Formula	Space group	Case	Functional	Remark	Result
SbNbS4	P-6m2	P substituting for S (next to 3 Sb), 1 in 16	r2SCAN+D3(BJ)-ATM+SOC	-	density of states within about 0.4 eV of the Fermi level 0.492 states/eV per atom
calcium platinum silicide CaPtSi3	I4mm	-	LDA	-	density of states within about 0.4 eV of the Fermi level 0.289 states/eV per atom
AgAu7	Fm-3m	Cu substituting for Au (next to 2 Ag and 10 Au), 1 in 28	GGA-PBE	-	density of states within about 0.4 eV of the Fermi level 0.292 states/eV per atom
molybdenum chromium nitride Mo2CrN3	P-6m2	Sb substituting for Mo (Sb_{Mo}), x_Sb = 25%	GGA-PBE	-	density of states within about 0.4 eV of the Fermi level 0.522 states/eV per atom
Pd5AlI2	-	Br substituting for I in a sheet, 1 in 8	GGA-PBEsol	doubtful	density of states within about 0.4 eV of the Fermi level 0.445 states/eV per atom
iron diantimonide (FeSb2)	Pnnm	-	r2SCAN+rVV10	-	density of states within about 0.4 eV of the Fermi level 0.413 states/eV per atom
Lu2CoGa8 intermetallic	P4/mmm	Al substituting for Ga (Al_{Ga}) (site 1 of 3), x_Al = 12.5%	GGA-PBE	-	density of states within about 0.4 eV of the Fermi level 0.349 states/eV per atom
Pt3Pd2 intermetallic	C2/m	-	LAK	doubtful	density of states within about 0.4 eV of the Fermi level 1.434 states/eV per atom
TiTa2NbAl12 intermetallic	Pmmm	-	GGA-PBEsol	-	density of states within about 0.4 eV of the Fermi level 0.254 states/eV per atom
Au	Fm-3m	neutral O interstitial, 27-atom cell	r²SCAN	doubtful	density of states within about 0.4 eV of the Fermi level 0.222 states/eV per atom
L11 PtCu	-	neutral Pt vacancy (V_{Pt}), 32-atom supercell	GGA-PBEsol	-	density of states within about 0.4 eV of the Fermi level 0.557 states/eV per atom
In2AlGa5	Fmmm	-	GGA-PBE	-	density of states within about 0.4 eV of the Fermi level 0.417 states/eV per atom
Co2RuAl3 intermetallic	P-3m1	-	PW91	-	density of states within about 0.4 eV of the Fermi level 0.344 states/eV per atom
In2Cu intermetallic	Fm-3m	neutral Cu-on-In antisite defect (Cu_{In}), 24-atom supercell	GGA-PBE	-	density of states within about 0.4 eV of the Fermi level 0.348 states/eV per atom
TaMo	R-3m	-	rev-vdW-DF2	-	density of states within about 0.4 eV of the Fermi level 0.764 states/eV per atom
B27 titanium monosilicide	-	neutral Si vacancy (V_{Si}), 32-atom supercell	GGA-PBE	-	density of states within about 0.4 eV of the Fermi level 0.575 states/eV per atom
YTh3P7Cl	Cm	far configuration	GGA-PBEsol	-	density of states within about 0.4 eV of the Fermi level 0.245 states/eV per atom
Nb3CN2	P-6m2	P substituting for C (P_{C}), sublattice concentration 1/4	GGA-PBE	doubtful: the average over energy may be far from the value at the Fermi level itself, and can even change the other way	density of states within about 0.4 eV of the Fermi level 0.367 states/eV per atom
C15 TiCo2	Fd-3m	Sc substituting for Ti (Sc_{Ti}), x_Sc = 25%	MS2	-	density of states within about 0.4 eV of the Fermi level 1.264 states/eV per atom
Si5C3Ge2	Cm	neutral Ge-on-Si antisite defect (Ge_{Si}) (site 3 of 3), 30-atom supercell	GGA-PBEsol	-	density of states within about 0.4 eV of the Fermi level 0.157 states/eV per atom
WMoGe2Si2	P4mm	-	GGA-PBE	-	density of states within about 0.4 eV of the Fermi level 0.183 states/eV per atom
hafnium titanium silicide HfTiSi2	Pmn2_1	Zr substituting for Ti (Zr_{Ti}), x_Zr = 25%	GGA-PBE	-	density of states within about 0.4 eV of the Fermi level 0.333 states/eV per atom
tantalum niobium carbide Ta3NbC4	Pm-3m	vanadium substituting for Nb, sublattice concentration 1/4	LDA	-	density of states within about 0.4 eV of the Fermi level 0.363 states/eV per atom
Ta3VZr4C4N4	P3m1	-	GGA-PBEsol	-	density of states within about 0.4 eV of the Fermi level 0.632 states/eV per atom; spin polarisation near the Fermi level 1.47 %; energy of mixing from TaZrCN and VZrCN in the P3m1 structure 5.572 meV/atom
CsCl-type LiHg	-	neutral H in an interstitial position (H_{i}), 32-atom supercell	AM05	-	density of states within about 0.4 eV of the Fermi level 0.279 states/eV per atom
lanthanum gallium aluminum arsenide La2GaAl2As	Imm2	neutral La-on-Ga antisite defect (La_{Ga}), 30-atom supercell	r²SCAN	-	density of states within about 0.4 eV of the Fermi level 0.404 states/eV per atom
SnSTe	P3m1	N substituting for S (N_{S}) (site 1 of 2), sublattice concentration 1/8	rev-vdW-DF2	-	density of states within about 0.4 eV of the Fermi level 0.376 states/eV per atom
TaSiCSn	Pmm2	neutral Sn vacancy (V_{Sn}), 32-atom supercell	GGA-PBEsol	-	density of states within about 0.4 eV of the Fermi level 0.451 states/eV per atom
GeSi9C4	Cm	As substituting for Si (As_{Si}) (site 4 of 9), sublattice concentration 1/18	GGA-PBEsol	doubtful: it relaxed to a cell whose proportions differ from the given one's by over 8%	density of states within about 0.4 eV of the Fermi level 0.153 states/eV per atom
tantalum niobium vanadium nitride TaNb3V2N6	P3m1	W substituting for Nb (W_{Nb}) (site 2 of 3), x_W = 16.7%	WC	-	density of states within about 0.4 eV of the Fermi level 0.210 states/eV per atom
LiZn3 intermetallic	P6_3/mmc	-	GGA-PBEsol	doubtful	density of states within about 0.4 eV of the Fermi level 0.220 states/eV per atom
ZrTiN	Cmmm	-	GGA-PBE	-	density of states within about 0.4 eV of the Fermi level 0.543 states/eV per atom